r²SCAN+U gives a (01-1)-oriented surface of triclinic BaMnP2O7 in #2 (O-terminated, with O and Ba beneath, from the bulk band edges) an electron affinity of 0.8 eV.